According to PBE against the same mixture, orthorhombic Sr(N3)2 in Fddd (compare: mixture) has an energy in PBE above the mixture of its competing phases of 54 meV per atom. According to PBE against the same mixture, hexagonal Fe2B3 in P63/mmc (compare: mixture) has an energy in PBE above the mixture of its competing phases of 56 meV per atom.